rev-vdW-DF2 run on surface reaction COH(ads) → OH(ads) + C(ads) on oxygen-covered Ru(0001) (9.8 O atoms/nm²), lateral cell area: 1.02 nm² (remark: not checked against measurements) finished: reaction energy (each species adsorbed separately) = 1.08 eV